DFT-HSE06 run on ferroelectric orthorhombic hafnia, O vacancy neighboring a substitutional La impurity at the Hf site, in its lowest form at each charge (remark: the supercell may bias an open shell's anisotropy; not checked against measurements) finished: slope of the formation energy with tensile biaxial strain in the (001) plane (charge 0) = -151 meV/%, slope of the formation energy with tensile strain under uniaxial stress along [100] (charge 0) = -52 meV/%